Computed values

According to DFT-HSE06, Al6Si5 [R-3c, No. 167] (+2% uniaxial strain along [0001]) has a calculated electronic band gap of 0.88 eV. At the DFT-HSE06 level, Al5GaN5As [P1] (-2.4% biaxial strain in the (001) plane) shows a calculated electronic band gap of 2.00 eV. According to DFT-r2SCAN, Ag2SnBiTe4 [Imma, No. 74] (Imma order with 62% unlike pairs) has a calculated density of 7.565 g/cm3, a nearest-neighbor distance averaged over all atoms of 3.043 Å, an a of 8.696 Å, a b lattice parameter of 12.31 Å and a c of 8.642 Å. At the DFT-PBEsol level, Fe4CuAl5 [P4/mmm, No. 123] shows a cell volume per atom of 11.8 Å³/atom. At the BEEF-vdW level, Mn4AuC2As [P-6m2, No. 187] shows a cell volume per atom of 11.8 Å³/atom. At the mBEEF level, Mg2YAsO6 [R3, No. 146] (R3 order with 23% unlike pairs) shows a cell volume per atom of 10.7 Å³/atom. According to DD-PBE0, carbon dioxide (CO2) [R-3m, No. 166] (at 1.5 GPa) has a k (589 nm) of 0.000 and a k (193 nm) of 0.000. At the DFT-PBEsol level, AuCu2Hg [I-4m2] shows a density of states N(E) averaged over approximately EF ± 0.2 eV of 0.291 states/eV per atom, a Fermi-surface average of vF of 11.70 10⁵ m/s, an elastic stiffness constant C11 of 149.2 GPa, an elastic stiffness constant C12 of 158.0 GPa, an elastic stiffness constant C13 of 126.1 GPa and an elastic stiffness constant C33 of 183.1 GPa. At the r2SCAN-L level, Re2GaC [C2/m, No. 12] (remark: doubtful: it includes the strain energy of another functional's geometry) shows an E_f of 0.31 eV per atom. At the DFT-PBEsol level, MoMnFeZn [F-43m, No. 216] (-4.5% biaxial strain in the (001) plane) (remark: doubtful) shows a total energy per atom referenced to zero strain of 27.90 meV per atom and an average of the two in-plane principal stresses (tension taken as positive) of 0.409 GPa. According to DFT-r2SCAN, FeNiTi2O6 [R3] has a largest atomic spin magnetic moment of 3.704 Bohr magnetons. According to DFT-r2SCAN, Zr3Pd2NiAl3 [P-62m, No. 189] has a calculated electronic band gap of 0.00 eV. At the DFT-HSE06 level, TiGa2F8 [C2/m] shows a calculated minimum direct band gap of 3.414 eV and a hole effective mass (harmonic mean over directions) of 1.210 mₑ. According to DFT-PBEsol, MoCo2Pt [I4/mmm] has a density of states N(E) averaged over approximately EF ± 0.2 eV of 1.093 states/eV per atom, a Fermi-surface average of vF of 2.619 10⁵ m/s, a near-EF spin polarization of -19.57 % and a largest atomic spin magnetic moment of 0.549 Bohr magnetons. At the MS0 level, GaB4P5 [R3m, No. 160] (-1% biaxial strain in the (0001) plane) shows a density of states N(E) averaged over approximately EF ± 0.2 eV of 0.072 states/eV per atom. At the DFT-r2SCAN level, a nanosheet of SnCdSe2 shows a mean 2D Young's modulus of 29.31 N/m.